## antimonselite (Sb₂Se₃), fluorine interstitial (Fᵢ)
HSE results
distance from the F atom to its nearest neighbour, Sb (charge +1): 2.00 Å
distance from the F atom to its nearest neighbour, Sb (charge -1): 2.12 Å